First-principles data

GGA-PBEsol run on Ni2Al3 in P-3m1, point defect Si(Al), Al site, Wyckoff position 2d (remark: not checked against measurements) finished: ΔE_f relative to the most stable Si site (Ni-rich limit set by E_f = 0 for a native defect) = 0.05 eV, ΔE_f relative to the most stable Si site (Al-rich limit set by E_f = 0 for a native defect) = 0.08 eV, ΔE_f relative to the most stable Si site (midpoint chemical potentials) = 0.05 eV
GGA-PBEsol run on Al3Ti in I4/mmm, point defect Si(Al), Al 4d site, D0_22 structure (remark: not checked against measurements) finished: ΔE_f relative to the most stable Si site (Al-rich limit set by E_f = 0 for a native defect) = 0.05 eV, ΔE_f relative to the most stable Si site (Ti-rich limit set by E_f = 0 for a native defect) = 0.05 eV, ΔE_f relative to the most stable Si site (midpoint chemical potentials) = 0.05 eV